DFT results

| Formula | Symmetry | Case | Functional | Remark | Result | experimental value |
|---|---|---|---|---|---|---|
| Cs2 O3 Pb2 | #199 | temperature: 300 | Boltzmann equation in r²SCAN | - | mean lattice thermal conductivity in r2SCAN at 300 K 0.79 W/(m K); lattice thermal conductivity in its worst direction at 300 K by the Boltzmann equation in r2SCAN 0.79 W/(m K); ratio of the best direction's lattice thermal conductivity to the worst's at 300 K by the Boltzmann equation in r2SCAN 1.00; mean width of the phonons, as a share of their frequency, at 300 K by the Boltzmann equation in r2SCAN 6.42 %; share of the lattice thermal conductivity that is tunnelling between modes at 300 K by the Boltzmann equation in r2SCAN 23.21 % | - |
| Al2 Sn1 Te1 | #122 | temperature: 300 | Boltzmann equation in r²SCAN | - | mean lattice thermal conductivity in r2SCAN at 300 K 18.5 W/(m K); lattice thermal conductivity in its worst direction at 300 K by the Boltzmann equation in r2SCAN 16.76 W/(m K); ratio of the best direction's lattice thermal conductivity to the worst's at 300 K by the Boltzmann equation in r2SCAN 1.16; mean width of the phonons, as a share of their frequency, at 300 K by the Boltzmann equation in r2SCAN 0.70 %; share of the lattice thermal conductivity that is tunnelling between modes at 300 K by the Boltzmann equation in r2SCAN 1.00 % | - |
| chalcopyrite magnesium silicon phosphide | #122 | temperature: 300 | Boltzmann equation in r²SCAN | - | mean lattice thermal conductivity in r2SCAN at 300 K 26.0 W/(m K); lattice thermal conductivity in its worst direction at 300 K by the Boltzmann equation in r2SCAN 26.07 W/(m K); ratio of the best direction's lattice thermal conductivity to the worst's at 300 K by the Boltzmann equation in r2SCAN 1.02; mean width of the phonons, as a share of their frequency, at 300 K by the Boltzmann equation in r2SCAN 0.58 %; share of the lattice thermal conductivity that is tunnelling between modes at 300 K by the Boltzmann equation in r2SCAN 0.85 % | - |
| Co1 S4 Zn3 | #215 | temperature: 300 | Boltzmann equation in r²SCAN | without scattering by spins | mean lattice thermal conductivity in r2SCAN at 300 K 38.1 W/(m K); lattice thermal conductivity in its worst direction at 300 K by the Boltzmann equation in r2SCAN 38.06 W/(m K); ratio of the best direction's lattice thermal conductivity to the worst's at 300 K by the Boltzmann equation in r2SCAN 1.00 | - |
| YTaRu4SnGe | P4/mmm | temperature: 300 | Boltzmann equation in r²SCAN | without scattering by electrons | mean lattice thermal conductivity in r2SCAN at 300 K 10.2 W/(m K); lattice thermal conductivity in its worst direction at 300 K by the Boltzmann equation in r2SCAN 8.49 W/(m K); ratio of the best direction's lattice thermal conductivity to the worst's at 300 K by the Boltzmann equation in r2SCAN 1.31 | - |
| As1 B2 P1 | #122 | temperature: 300 | Boltzmann equation in r²SCAN | - | mean lattice thermal conductivity in r2SCAN at 300 K 263.0 W/(m K); lattice thermal conductivity in its worst direction at 300 K by the Boltzmann equation in r2SCAN 262.88 W/(m K); ratio of the best direction's lattice thermal conductivity to the worst's at 300 K by the Boltzmann equation in r2SCAN 1.00; mean width of the phonons, as a share of their frequency, at 300 K by the Boltzmann equation in r2SCAN 0.12 %; share of the lattice thermal conductivity that is tunnelling between modes at 300 K by the Boltzmann equation in r2SCAN 0.09 % | - |
| Al3 Li1 P2 S2 | #115 | temperature: 300 | Boltzmann equation in r²SCAN | - | mean lattice thermal conductivity in r2SCAN at 300 K 40.1 W/(m K); lattice thermal conductivity in its worst direction at 300 K by the Boltzmann equation in r2SCAN 16.82 W/(m K); ratio of the best direction's lattice thermal conductivity to the worst's at 300 K by the Boltzmann equation in r2SCAN 3.08; mean width of the phonons, as a share of their frequency, at 300 K by the Boltzmann equation in r2SCAN 0.56 %; share of the lattice thermal conductivity that is tunnelling between modes at 300 K by the Boltzmann equation in r2SCAN 0.28 % | - |
| Al1 B1 Be1 | #216 | temperature: 300 | Boltzmann equation in r²SCAN | without scattering by electrons | mean lattice thermal conductivity in r2SCAN at 300 K 28.9 W/(m K); lattice thermal conductivity in its worst direction at 300 K by the Boltzmann equation in r2SCAN 28.91 W/(m K); ratio of the best direction's lattice thermal conductivity to the worst's at 300 K by the Boltzmann equation in r2SCAN 1.00 | - |
| zinc tin nitride | #115 | temperature: 300 | Boltzmann equation in r²SCAN | - | mean lattice thermal conductivity in r2SCAN at 300 K 61.1 W/(m K); lattice thermal conductivity in its worst direction at 300 K by the Boltzmann equation in r2SCAN 51.32 W/(m K); ratio of the best direction's lattice thermal conductivity to the worst's at 300 K by the Boltzmann equation in r2SCAN 1.28; mean width of the phonons, as a share of their frequency, at 300 K by the Boltzmann equation in r2SCAN 0.37 %; share of the lattice thermal conductivity that is tunnelling between modes at 300 K by the Boltzmann equation in r2SCAN 0.15 % | - |
| wurtzite-derived cadmium germanium nitride | - | temperature: 300 | Boltzmann equation in r²SCAN | - | mean lattice thermal conductivity in r2SCAN at 300 K 26.0 W/(m K); lattice thermal conductivity in its worst direction at 300 K by the Boltzmann equation in r2SCAN 23.47 W/(m K); ratio of the best direction's lattice thermal conductivity to the worst's at 300 K by the Boltzmann equation in r2SCAN 1.17; mean width of the phonons, as a share of their frequency, at 300 K by the Boltzmann equation in r2SCAN 0.74 %; share of the lattice thermal conductivity that is tunnelling between modes at 300 K by the Boltzmann equation in r2SCAN 0.51 % | - |
| O12 Rb2 Sb2 U1 W1 | #26 | temperature: 300 | Boltzmann equation in r²SCAN | - | mean lattice thermal conductivity in r2SCAN at 300 K 1.1 W/(m K); lattice thermal conductivity in its worst direction at 300 K by the Boltzmann equation in r2SCAN 1.02 W/(m K); ratio of the best direction's lattice thermal conductivity to the worst's at 300 K by the Boltzmann equation in r2SCAN 1.18; mean width of the phonons, as a share of their frequency, in r2SCAN at 300 K 3.9 %; share of the lattice thermal conductivity that is tunnelling between modes at 300 K by the Boltzmann equation in r2SCAN 42.00 % | - |
| Li1 Lu1 P2 Zn1 | #156 | temperature: 300 | Boltzmann equation in r²SCAN | - | mean lattice thermal conductivity in r2SCAN at 300 K 6.9 W/(m K); lattice thermal conductivity in its worst direction at 300 K by the Boltzmann equation in r2SCAN 6.43 W/(m K); ratio of the best direction's lattice thermal conductivity to the worst's at 300 K by the Boltzmann equation in r2SCAN 1.11; mean width of the phonons, as a share of their frequency, at 300 K by the Boltzmann equation in r2SCAN 1.71 %; share of the lattice thermal conductivity that is tunnelling between modes at 300 K by the Boltzmann equation in r2SCAN 1.33 % | - |
| calcium pyrotantalate | #4 | temperature: 300 | Boltzmann equation in r²SCAN | - | mean lattice thermal conductivity in r2SCAN at 300 K 2.4 W/(m K); lattice thermal conductivity in its worst direction at 300 K by the Boltzmann equation in r2SCAN 1.70 W/(m K); ratio of the best direction's lattice thermal conductivity to the worst's at 300 K by the Boltzmann equation in r2SCAN 1.81; mean width of the phonons, as a share of their frequency, in r2SCAN at 300 K 2.7 %; share of the lattice thermal conductivity that is tunnelling between modes at 300 K by the Boltzmann equation in r2SCAN 28.80 % | - |
| Ge3 O8 Ti1 | #65 | temperature: 300 | Boltzmann equation in r²SCAN | - | mean lattice thermal conductivity in r2SCAN at 300 K 23.6 W/(m K); lattice thermal conductivity in its worst direction at 300 K by the Boltzmann equation in r2SCAN 20.66 W/(m K); ratio of the best direction's lattice thermal conductivity to the worst's at 300 K by the Boltzmann equation in r2SCAN 1.42; mean width of the phonons, as a share of their frequency, at 300 K by the Boltzmann equation in r2SCAN 1.42 %; share of the lattice thermal conductivity that is tunnelling between modes at 300 K by the Boltzmann equation in r2SCAN 2.67 % | - |
| Hf2 O16 Ta2 Zn1 Zr3 | #1 | temperature: 300 | Boltzmann equation in r²SCAN | - | mean lattice thermal conductivity in r2SCAN at 300 K 3.57 W/(m K); lattice thermal conductivity in its worst direction at 300 K by the Boltzmann equation in r2SCAN 2.85 W/(m K); ratio of the best direction's lattice thermal conductivity to the worst's at 300 K by the Boltzmann equation in r2SCAN 1.49; mean width of the phonons, as a share of their frequency, in r2SCAN at 300 K 2.5 %; share of the lattice thermal conductivity that is tunnelling between modes at 300 K by the Boltzmann equation in r2SCAN 20.32 % | - |
| chernovite (yttrium arsenate) | - | temperature: 300 | Boltzmann equation in r²SCAN | - | mean lattice thermal conductivity in r2SCAN at 300 K 13.4 W/(m K); lattice thermal conductivity in its worst direction at 300 K by the Boltzmann equation in r2SCAN 11.14 W/(m K); ratio of the best direction's lattice thermal conductivity to the worst's at 300 K by the Boltzmann equation in r2SCAN 1.62; mean width of the phonons, as a share of their frequency, at 300 K by the Boltzmann equation in r2SCAN 1.22 %; share of the lattice thermal conductivity that is tunnelling between modes at 300 K by the Boltzmann equation in r2SCAN 3.31 % | - |
| Ge2 O6 Pt1 | #162 | temperature: 300 | Boltzmann equation in r²SCAN | - | mean lattice thermal conductivity in r2SCAN at 300 K 49.7 W/(m K); lattice thermal conductivity in its worst direction at 300 K by the Boltzmann equation in r2SCAN 48.84 W/(m K); ratio of the best direction's lattice thermal conductivity to the worst's at 300 K by the Boltzmann equation in r2SCAN 1.05; mean width of the phonons, as a share of their frequency, at 300 K by the Boltzmann equation in r2SCAN 0.63 %; share of the lattice thermal conductivity that is tunnelling between modes at 300 K by the Boltzmann equation in r2SCAN 0.74 % | - |
| Cs4 Pb1 Si3 | #218 | temperature: 300 | Boltzmann equation in r²SCAN | - | mean lattice thermal conductivity in r2SCAN at 300 K 0.23 W/(m K); lattice thermal conductivity in its worst direction at 300 K by the Boltzmann equation in r2SCAN 0.23 W/(m K); ratio of the best direction's lattice thermal conductivity to the worst's at 300 K by the Boltzmann equation in r2SCAN 1.00; mean width of the phonons, as a share of their frequency, at 300 K by the Boltzmann equation in r2SCAN 5.17 %; share of the lattice thermal conductivity that is tunnelling between modes at 300 K by the Boltzmann equation in r2SCAN 46.95 % | - |
| Ca3 Cd1 O4 | #221 | temperature: 300 | Boltzmann equation in r²SCAN | - | mean lattice thermal conductivity in r2SCAN at 300 K 12.4 W/(m K); lattice thermal conductivity in its worst direction at 300 K by the Boltzmann equation in r2SCAN 12.40 W/(m K); ratio of the best direction's lattice thermal conductivity to the worst's at 300 K by the Boltzmann equation in r2SCAN 1.00; mean width of the phonons, as a share of their frequency, at 300 K by the Boltzmann equation in r2SCAN 2.60 %; share of the lattice thermal conductivity that is tunnelling between modes at 300 K by the Boltzmann equation in r2SCAN 4.00 % | - |
| Ga1 Ge1 N3 Zn1 | #20 | temperature: 300 | Boltzmann equation in r²SCAN | - | mean lattice thermal conductivity in r2SCAN at 300 K 71.9 W/(m K); lattice thermal conductivity in its worst direction at 300 K by the Boltzmann equation in r2SCAN 66.98 W/(m K); ratio of the best direction's lattice thermal conductivity to the worst's at 300 K by the Boltzmann equation in r2SCAN 1.14; mean width of the phonons, as a share of their frequency, at 300 K by the Boltzmann equation in r2SCAN 0.45 %; share of the lattice thermal conductivity that is tunnelling between modes at 300 K by the Boltzmann equation in r2SCAN 0.59 % | - |
| ZnBe7O8 | Cmc21 | temperature: 300 | Boltzmann equation in r²SCAN | - | mean lattice thermal conductivity in r2SCAN at 300 K 40.4 W/(m K); lattice thermal conductivity in its worst direction at 300 K by the Boltzmann equation in r2SCAN 29.85 W/(m K); ratio of the best direction's lattice thermal conductivity to the worst's at 300 K by the Boltzmann equation in r2SCAN 1.99; mean width of the phonons, as a share of their frequency, at 300 K by the Boltzmann equation in r2SCAN 0.39 %; share of the lattice thermal conductivity that is tunnelling between modes at 300 K by the Boltzmann equation in r2SCAN 2.35 % | - |
| ordered Ga0.25Al0.75As | #215 | temperature: 300 | Boltzmann equation in r²SCAN | - | mean lattice thermal conductivity in r2SCAN at 300 K 48.6 W/(m K); lattice thermal conductivity in its worst direction at 300 K by the Boltzmann equation in r2SCAN 48.58 W/(m K); ratio of the best direction's lattice thermal conductivity to the worst's at 300 K by the Boltzmann equation in r2SCAN 1.00; mean width of the phonons, as a share of their frequency, at 300 K by the Boltzmann equation in r2SCAN 0.30 %; share of the lattice thermal conductivity that is tunnelling between modes at 300 K by the Boltzmann equation in r2SCAN 1.00 % | - |
| Be2 O3 Zn1 | #36 | temperature: 300 | Boltzmann equation in r²SCAN | - | mean lattice thermal conductivity in r2SCAN at 300 K 31.7 W/(m K); lattice thermal conductivity in its worst direction at 300 K by the Boltzmann equation in r2SCAN 28.74 W/(m K); ratio of the best direction's lattice thermal conductivity to the worst's at 300 K by the Boltzmann equation in r2SCAN 1.19; mean width of the phonons, as a share of their frequency, at 300 K by the Boltzmann equation in r2SCAN 0.79 %; share of the lattice thermal conductivity that is tunnelling between modes at 300 K by the Boltzmann equation in r2SCAN 1.20 % | - |
| Be1 Cl2 Ge1 S2 | #88 | temperature: 300 | Boltzmann equation in r²SCAN | - | mean lattice thermal conductivity in r2SCAN at 300 K 0.99 W/(m K); lattice thermal conductivity in its worst direction at 300 K by the Boltzmann equation in r2SCAN 0.84 W/(m K); ratio of the best direction's lattice thermal conductivity to the worst's at 300 K by the Boltzmann equation in r2SCAN 1.26; mean width of the phonons, as a share of their frequency, at 300 K by the Boltzmann equation in r2SCAN 2.50 %; share of the lattice thermal conductivity that is tunnelling between modes at 300 K by the Boltzmann equation in r2SCAN 26.00 % | - |
| beta-lead tellurite | - | temperature: 300 | Boltzmann equation in r²SCAN | - | mean lattice thermal conductivity in r2SCAN at 300 K 0.77 W/(m K); lattice thermal conductivity in its worst direction at 300 K by the Boltzmann equation in r2SCAN 0.70 W/(m K); ratio of the best direction's lattice thermal conductivity to the worst's at 300 K by the Boltzmann equation in r2SCAN 1.17; mean width of the phonons, as a share of their frequency, at 300 K by the Boltzmann equation in r2SCAN 7.02 %; share of the lattice thermal conductivity that is tunnelling between modes at 300 K by the Boltzmann equation in r2SCAN 42.30 % | - |
| Be1 Cu2 Ge1 S4 | #82 | temperature: 300 | Boltzmann equation in r²SCAN | - | mean lattice thermal conductivity in r2SCAN at 300 K 8.3 W/(m K); lattice thermal conductivity in its worst direction at 300 K by the Boltzmann equation in r2SCAN 8.31 W/(m K); ratio of the best direction's lattice thermal conductivity to the worst's at 300 K by the Boltzmann equation in r2SCAN 1.00; mean width of the phonons, as a share of their frequency, at 300 K by the Boltzmann equation in r2SCAN 1.74 %; share of the lattice thermal conductivity that is tunnelling between modes at 300 K by the Boltzmann equation in r2SCAN 1.32 % | - |
| Al1 As1 Cd1 Ge3 S1 Si3 | #160 | temperature: 300 | Boltzmann equation in r²SCAN | - | mean lattice thermal conductivity in r2SCAN at 300 K 17.7 W/(m K); lattice thermal conductivity in its worst direction at 300 K by the Boltzmann equation in r2SCAN 6.07 W/(m K); ratio of the best direction's lattice thermal conductivity to the worst's at 300 K by the Boltzmann equation in r2SCAN 3.88; mean width of the phonons, as a share of their frequency, at 300 K by the Boltzmann equation in r2SCAN 0.67 %; share of the lattice thermal conductivity that is tunnelling between modes at 300 K by the Boltzmann equation in r2SCAN 0.50 % | - |
| Cs3Al3OSe4S | P-1 | temperature: 300 | Boltzmann equation in r²SCAN | - | mean lattice thermal conductivity in r2SCAN at 300 K 0.37 W/(m K); lattice thermal conductivity in its worst direction at 300 K by the Boltzmann equation in r2SCAN 0.19 W/(m K); ratio of the best direction's lattice thermal conductivity to the worst's at 300 K by the Boltzmann equation in r2SCAN 3.70; mean width of the phonons, as a share of their frequency, at 300 K by the Boltzmann equation in r2SCAN 5.80 %; share of the lattice thermal conductivity that is tunnelling between modes at 300 K by the Boltzmann equation in r2SCAN 41.00 % | - |
| Al2TiO5 | Pnma | temperature: 300 | Boltzmann equation in r²SCAN | - | mean lattice thermal conductivity in r2SCAN at 300 K 13.2 W/(m K); lattice thermal conductivity in its worst direction at 300 K by the Boltzmann equation in r2SCAN 12.34 W/(m K); mean width of the phonons, as a share of their frequency, at 300 K by the Boltzmann equation in r2SCAN 2.20 %; share of the lattice thermal conductivity that is tunnelling between modes at 300 K by the Boltzmann equation in r2SCAN 7.00 % | Al2TiO5 (orthorhombic, Cmcm): thermal conductivity 2 W/(m K) (ceramic, 293 K) |
| N4 P2 Pb1 | #40 | temperature: 300 | Boltzmann equation in r²SCAN | - | mean lattice thermal conductivity in r2SCAN at 300 K 13.5 W/(m K); mean width of the phonons, as a share of their frequency, in r2SCAN at 300 K 1.0 %; share of the lattice thermal conductivity that is tunnelling between modes at 300 K by the Boltzmann equation in r2SCAN 2.52 % | - |
| Cl1 Ga1 S1 | #198 | temperature: 300 | Boltzmann equation in r²SCAN | - | mean lattice thermal conductivity in r2SCAN at 300 K 0.43 W/(m K); lattice thermal conductivity in its worst direction at 300 K by the Boltzmann equation in r2SCAN 0.43 W/(m K); ratio of the best direction's lattice thermal conductivity to the worst's at 300 K by the Boltzmann equation in r2SCAN 1.00; mean width of the phonons, as a share of their frequency, at 300 K by the Boltzmann equation in r2SCAN 3.40 %; share of the lattice thermal conductivity that is tunnelling between modes at 300 K by the Boltzmann equation in r2SCAN 40.00 % | - |
| Be2 Ge1 O4 | #62 | temperature: 300 | Boltzmann equation in r²SCAN | - | mean lattice thermal conductivity in r2SCAN at 300 K 44.6 W/(m K); lattice thermal conductivity in its worst direction at 300 K by the Boltzmann equation in r2SCAN 35.85 W/(m K); ratio of the best direction's lattice thermal conductivity to the worst's at 300 K by the Boltzmann equation in r2SCAN 1.50; mean width of the phonons, as a share of their frequency, at 300 K by the Boltzmann equation in r2SCAN 0.47 %; share of the lattice thermal conductivity that is tunnelling between modes at 300 K by the Boltzmann equation in r2SCAN 0.72 % | - |